PET-OMat-S (machine-learned potential) run on orthorhombic Pt₃Ni₂Al(010) in Cmmm, 5.8 Å film finished: surface energy = 1.9 J/m2
PBEsol run on TiNbMo2N4 in P-6m2, (11-20) surface, 5.7 Å film finished: surface energy = 2.7 J/m2
PBEsol run on orthorhombic CaAuIn₂(110) in Cmcm, 8.4 Å film finished: surface energy = 1.0 J/m2
PET-MAD-S 1.6 (machine-learned potential) run on monoclinic LaAs₂(001) in P2₁/c, 5.1 Å film finished: surface energy = 1.0 J/m2
r²SCAN+rVV10 run on hexagonal Ta₂Co₃Sn(10-10) in P6₃/mmc, 8.6 Å film finished: surface energy = 3.3 J/m2
mBEEF run on rhombohedral ordered Cd₀.₂Hg₀.₄Zn₀.₄Te(010) in R3m, 8.9 Å film (remark: doubtful: it includes the strain energy of another functional's geometry) finished: surface energy = 0.2 J/m2
PET-OMAD-S (machine-learned potential) run on Nb3B4 in Immm, (010) surface, 8.2 Å film finished: surface energy = 3.5 J/m2
LDA run on tetragonal Hf₃Nb₂C₃N₂(001) in I4/mmm, 11.3 Å film (remark: doubtful: it includes the strain energy of another functional's geometry) finished: surface energy = 2.5 J/m2
r2SCAN run on triclinic Au₄InSi(100) in P-1, 13.4 Å film (remark: doubtful: it includes the strain energy of another functional's geometry) finished: surface energy = 0.6 J/m2
r2SCAN run on NiHfAs2 in Pnma, (001) surface, 19.4 Å film finished: surface energy = 1.3 J/m2
r2SCAN run on PbZrF6 in Cmme, (110) surface, 15.6 Å film finished: surface energy = 0.4 J/m2
PBEsol run on tetragonal NpCu₂Ge₂(100) in I4/mmm, 8.0 Å film (remark: doubtful) finished: surface energy = 1.7 J/m2
PBEsol run on monoclinic Zn₂ZrF₈(001) in C2/m, 12.8 Å film finished: surface energy = 0.1 J/m2
r2SCAN run on orthorhombic Ti₂NbSn(001) in Cmcm, 9.4 Å film finished: surface energy = 1.8 J/m2
r²SCAN+SOC run on rhombohedral Ta₃WC₃(11-20) in R3m, 7.7 Å film (remark: doubtful: it includes the strain energy of another functional's geometry) finished: surface energy = 3.4 J/m2
N12 run on orthorhombic Nb₈Fe(001) in Fmmm, 6.8 Å film (remark: doubtful: it includes the strain energy of another functional's geometry) finished: surface energy = 2.6 J/m2
PBEsol run on orthorhombic BeCd₄Te₅(100) in Imm2, 4.4 Å film finished: surface energy = 0.2 J/m2
r2SCAN run on monoclinic ordered CdSe₀.₅Te₀.₅(010) in Cm, 8.9 Å film finished: surface energy = 0.3 J/m2
LDA run on MgWRh2 in P4/mmm, (110) surface, 6.1 Å film finished: surface energy = 2.5 J/m2
HSE06 run on monoclinic Ba₄TeI₄(010) in C2/m, 4.9 Å film (remark: doubtful: it includes the strain energy of another functional's geometry) finished: surface energy = 0.3 J/m2
r2SCAN run on tetragonal Ag₂CuSnSe₄(100) in I-42m, 5.7 Å film finished: surface energy = 0.6 J/m2
PBEsol run on NiGe in P4/nmm, (001) surface, 9.6 Å film finished: surface energy = 1.4 J/m2
WC run on ZnO in I4/m, (110) surface, 5.8 Å film (remark: doubtful: it includes the strain energy of another functional's geometry) finished: surface energy = 0.6 J/m2
HSE06 run on Hf2NiCu3Ga2 in P3m1, (11-20) surface, 8.2 Å film (remark: doubtful: it includes the strain energy of another functional's geometry) finished: surface energy = 2.0 J/m2
LDA run on tetragonal TiVW(100) in P4/nmm, 10.8 Å film (remark: doubtful: it includes the strain energy of another functional's geometry) finished: surface energy = 2.8 J/m2
GAM run on tetragonal Ca₄BiTe₂Br(100) in I4/mmm, 12.5 Å film (remark: doubtful: it includes the strain energy of another functional's geometry) finished: surface energy = 0.2 J/m2
HSE06 run on monoclinic Sr₂ZnPAs(100) in P2₁/m, 7.0 Å film finished: surface energy = 0.4 J/m2
r²SCAN+SOC run on monoclinic Au₂SnBi₂(010) in P2₁/m, 8.6 Å film (remark: doubtful: it includes the strain energy of another functional's geometry) finished: surface energy = 0.3 J/m2
r2SCAN run on tetragonal Sc₄FeRh₃(100) in I4/mmm, 11.2 Å film (remark: doubtful: the cell isn't fully relaxed) finished: surface energy = 1.7 J/m2
LDA run on Al2C in P-3m1, (11-20) surface, 7.7 Å film (remark: doubtful: it includes the strain energy of another functional's geometry) finished: surface energy = 2.1 J/m2
BEEF-vdW run on tetragonal Co₈Cu(001) in I4/mmm, 7.0 Å film (remark: doubtful: it includes the strain energy of another functional's geometry) finished: surface energy = 2.4 J/m2
HSE06 run on orthorhombic LaGa₂Al₄(100) in Cmmm, 8.5 Å film (remark: doubtful: it includes the strain energy of another functional's geometry) finished: surface energy = 0.9 J/m2